Simulation summary

Task: estimate the SCAN+rVV10 result for SrMg2PtSi(100) (I4mm, no. 107) (6.6 Å film).
Answer: electronic DOS in a window of about ±0.2 eV centered on the Fermi energy 0.596 states/eV per atom

Q: What does optB88-vdW give for Y3Pt2PdIn2Sn(010) (Amm2, no. 38) (19.9 Å film) (remark: doubtful)?
A: The electronic DOS in a window of about ±0.2 eV centered on the Fermi energy is 0.559 states/eV per atom.

Q: What does LDA give for Al5Si(10-10) (P-62m, no. 189) (12.7 Å film) (remark: doubtful)?
A: The electronic DOS in a window of about ±0.2 eV centered on the Fermi energy is 0.421 states/eV per atom.

Task: estimate the r²SCAN+D3(BJ) result for In2AsSb(101) (P4/nmm, no. 129) (8.5 Å film).
Answer: electronic DOS in a window of about ±0.2 eV centered on the Fermi energy 0.346 states/eV per atom

Q: What does HSE06 give for HfRhAs(10-10) (P-62m, no. 189) (11.4 Å film)?
A: The electronic DOS in a window of about ±0.2 eV centered on the Fermi energy is 0.424 states/eV per atom.

Q: What does r²SCAN give for Pd7In3 (C2/m)?
A: The electronic DOS in a window of about ±0.2 eV centered on the Fermi energy is 0.276 states/eV per atom.

Task: estimate the HSE06 result for SrPd2InSi(100) (P4/nmm, no. 129) (4.3 Å film) (remark: doubtful).
Answer: electronic DOS in a window of about ±0.2 eV centered on the Fermi energy 0.281 states/eV per atom

Task: estimate the r²SCAN result for YFe2GeP (I4mm).
Answer: electronic DOS in a window of about ±0.2 eV centered on the Fermi energy 0.520 states/eV per atom, Hill-averaged shear modulus G_H 100.7 GPa, VRH-averaged elastic modulus E 246.8 GPa, C11 301.0 GPa, C12 96.81 GPa and C13 90.15 GPa

Task: estimate the r²SCAN result for Ti2Ga (Cmcm, no. 63).
Answer: electronic DOS in a window of about ±0.2 eV centered on the Fermi energy 0.859 states/eV per atom

Task: estimate the HSE06 result for Y2Pt4InGa (P-3m1, no. 164).
Answer: electronic DOS in a window of about ±0.2 eV centered on the Fermi energy 0.449 states/eV per atom

Q: What does HSE06 give for Rh2ZnIn2(100) (P4/mbm, no. 127) (9.8 Å film)?
A: The electronic DOS in a window of about ±0.2 eV centered on the Fermi energy is 0.413 states/eV per atom.

Task: estimate the PBEsol result for PdNi4Cu4 (I4/mmm, no. 139).
Answer: electronic DOS in a window of about ±0.2 eV centered on the Fermi energy 1.194 states/eV per atom, spin polarisation near the Fermi level -48.49 % and max. atomic spin moment m_s 0.310 μB

Task: estimate the r²SCAN result for a (010) surface slab of Ti3V2C5 (about 8 Å thick, with Zr for the outermost Ti).
Answer: electronic DOS in a window of about ±0.2 eV centered on the Fermi energy 0.248 states/eV per atom

Task: estimate the LDA result for MnFe2CoPt2 (P4mm, no. 99) (remark: doubtful).
Answer: electronic DOS in a window of about ±0.2 eV centered on the Fermi energy 1.266 states/eV per atom, spin polarisation near the Fermi level -17.61 % and max. atomic spin moment m_s 2.725 μB

Q: What does r²SCAN give for Co2Al3(001) (I4/mmm, no. 139) (14.1 Å film)?
A: The electronic DOS in a window of about ±0.2 eV centered on the Fermi energy is 0.247 states/eV per atom, the spin polarisation near the Fermi level is 53.59 % and the max. atomic spin moment m_s is 0.824 μB.

Task: estimate the PBEsol result for the (100) surface of Fe5Ir (Cmmm) (4.0 Å film).
Answer: electronic DOS in a window of about ±0.2 eV centered on the Fermi energy 1.106 states/eV per atom, spin polarisation near the Fermi level -17.82 % and max. atomic spin moment m_s 2.824 μB

Q: What does LDA give for a (11-20) film of KTl (about 11 Å thick, with Hg for the outermost Tl) (remark: doubtful: the cells may differ in a second way, such as a distortion that only some of them made, so their differences needn't come from the stated change)?
A: The electronic DOS in a window of about ±0.2 eV centered on the Fermi energy is 0.772 states/eV per atom.

Q: What does r²SCAN give for the (110) surface of Sc3Ru2Pt (P4/mmm) (9.1 Å film)?
A: The electronic DOS in a window of about ±0.2 eV centered on the Fermi energy is 0.748 states/eV per atom.

Task: estimate the HSE06 result for Ru3PtNi2(100) (Pmma, no. 51) (3.7 Å film) (remark: doubtful).
Answer: electronic DOS in a window of about ±0.2 eV centered on the Fermi energy 0.778 states/eV per atom

Q: What does r²SCAN give for Ti6In2N(10-10) (P-3m1, no. 164) (15.3 Å film)?
A: The electronic DOS in a window of about ±0.2 eV centered on the Fermi energy is 1.233 states/eV per atom.

Task: estimate the PBEsol result for La3PSe2(001) (Immm, no. 71) (19.2 Å film).
Answer: electronic DOS in a window of about ±0.2 eV centered on the Fermi energy 0.453 states/eV per atom

Task: estimate the HSE06 result for SrAg2Bi2(100) (P4/nmm, no. 129) (9.5 Å film).
Answer: electronic DOS in a window of about ±0.2 eV centered on the Fermi energy 0.339 states/eV per atom

Q: What does PBEsol give for a (001) surface slab of LuSn2 (about 8 Å thick, with Sc for the outermost Lu)?
A: The electronic DOS in a window of about ±0.2 eV centered on the Fermi energy is 0.547 states/eV per atom.

Task: estimate the HISS result for hexagonal zirconium monoxide(10-10) (16.7 Å film).
Answer: electronic DOS in a window of about ±0.2 eV centered on the Fermi energy 0.242 states/eV per atom